Calculated properties

| formula | space group | system | theory | result |
|---|---|---|---|---|
| orthorhombic CoAuSn₈ | C222 | - | r2SCAN meta-GGA | near-Fermi-level density of states (DOS, window half-width ≈ 0.2 eV) 0.352 states/eV per atom |
| hexagonal Zr₄ZnGeC₂ | P6̄m2 | - | r²SCAN+rVV10 | near-Fermi-level density of states (DOS, window half-width ≈ 0.2 eV) 0.493 states/eV per atom |
| tetragonal Cs₂LiGaI₆ | P4/mmm | - | PBE+D3(BJ) | near-Fermi-level density of states (DOS, window half-width ≈ 0.2 eV) 0.242 states/eV per atom |
| monoclinic FeZnB₈ | C2/m | - | revPBE | near-Fermi-level density of states (DOS, window half-width ≈ 0.2 eV) 0.250 states/eV per atom |
| KLaNb2O6 | P4/mmm | +1.8% shear strain between [001] and [100] | DFT (PBE) | near-Fermi-level density of states (DOS, window half-width ≈ 0.2 eV) 0.297 states/eV per atom; total energy per atom referenced to zero strain 0.826 meV per atom; shearing stress 1.122 GPa |
| orthorhombic IrCu₂Al₃ | Fmm2 | - | DFT (PBE) | near-Fermi-level density of states (DOS, window half-width ≈ 0.2 eV) 0.383 states/eV per atom |
| orthorhombic Y₂Re₂AlSb | Amm2 | - | LDA (VWN) | near-Fermi-level density of states (DOS, window half-width ≈ 0.2 eV) 0.712 states/eV per atom |
| monoclinic TiMoNb₃Ru₅ | Pm | +3% uniaxial deformation along [100] | PW91 | near-Fermi-level density of states (DOS, window half-width ≈ 0.2 eV) 0.738 states/eV per atom |